Simulation summary

Crystal	Space group	Case	Theory	Surface formation energy [J/m^2]
SnNiCoSc	F$\bar{4}$3m	(331) surface plane	r²SCAN	1.73
cubic perovskite UKO$_3$	-	(310) surface plane	r²SCAN	1.04